First-principles data

Compound & Symmetry & Theory & net spin moment [Bohr magnetons per atom] \\
\hline
cubic Zr2Co3Al intermetallic & P4_332, No. 212 & r2SCAN meta-GGA & 0.55 \\
monoclinic Hg26O25(O3) & C2, No. 5 & HSE06 hybrid DFT & 0.00 \\
GaTaO4 & I41md & r2SCAN meta-GGA & 0.00 \\
orthorhombic silver aluminum tin selenide AgAlSnSe4 & Imma, No. 74 & HSE06 hybrid DFT & 0.00 \\
GeAs2 & Pbam & r2SCAN meta-GGA & 0.00 \\
trigonal ordered K0.75Na1.25BaO2 & P-3m1, No. 164 & r2SCAN+rVV10 & 0.00 \\
tetragonal Ba4O(O2)3 & I4/mmm, No. 139 & r2SCAN meta-GGA & 0.00 \\
orthorhombic tungsten molybdenum gallium boride WMoGaB2 & Pmmn, No. 59 & r2SCAN meta-GGA & 0.00 \\